formula, case, theory, remark, result
A15 V3Sn, "indium atom occupying a vanadium lattice site, 1/24 substitution", r²SCAN-L, -, density of states N(E) averaged over approximately EF ± 0.4 eV 1.076 states/eV per atom
Mn2Fe3Co2, "(110) surface slab, ~11 Å thick, indexed on the ordered crystal's axes, outermost Co replaced by Pt", HSE06, doubtful, work function Φ 4.65 eV